{"compound": "amorphous InGaZnO4 (a-InGaZnO4)", "system": "Ga atom (neighbours O at 1.89, 1.90, 1.95, 2.02 and 2.03 Å; nearest metal Zn at 2.86 Å; 3.19 Å from the defect) at interstitial H (charge +1; as a hydroxyl; nearest metals Ga at 2.6 Å, In at 2.6 Å, Zn at 2.6 Å, Zn at 2.9 Å and Ga at 3.2 Å)", "method": "LAK on r2SCAN geometries", "remark": "such values missed their lab check; a learned potential made the glass; includes a lasting rearrangement of the glass", "⁷¹Ga NMR quadrupolar coupling parameter C_Q [MHz]": -14.9, "asymmetry parameter η of the electric field gradient tensor": 0.43}